Calculated properties

| Formula | Symmetry | System | Method | Nearest-neighbor distance of Ar in the bulk [Å] | Löwdin atomic charge on Ar (bulk) [e] |
|---|---|---|---|---|---|
| Nb (niobium) | Im3̄m | substitutional Ar on the Nb site at the 1/2⟨111⟩ edge dislocation, b = 1/2⟨111⟩, ξ ∥ ⟨112⟩, (110) glide plane, defect repeated periodically every 8.0 Å along the line | PBEsol | 2.62 | 0.49 |